Calculated properties

| compound | symmetry | case | method | calculated bandgap energy [eV] |
|---|---|---|---|---|
| α-sodium hydroxide | Cmcm | -1.5% [100] uniaxial strain | GW (G0W0@PBE) | 5.63 |